[GGA-PBEsol] Pt2Mo-type VNi₂ (100) surface [Immm, No. 71], 5.0 Å film: mean NN distance = 2.396 Å, slab thickness d between the centres of the outermost atoms = 3.557 Å, shortest nearest-neighbor distance = 2.380 Å